Calculated properties

## otherwise H-saturated Si(001)(2×1) containing rebonded SB steps, reaction Ga(C2H5)3(g) → Ga(C2H5)2* + C2H5* (dissociative adsorption) at two neighbouring rebonded atoms at a step's foot (bare Si and bare Si), A = 4.73 nm² per surface cell
r2SCAN+rVV10 results
ZPE contribution to the adsorption energy of the precursor state before reaction: -0.02 eV
zero-point energy correction to the reaction energy from the separated reactants to the product: 0.03 eV